Q: What does DFT-PBEsol give for orthorhombic lithium magnesium nitride (001) (film thickness 7.5 Å)?
A: The electron affinity is 2.66 eV.

Task: estimate the DFT-PBEsol result for HfTiSi2 [P21/m].
Answer: shortest nearest-neighbor distance 2.409 angstrom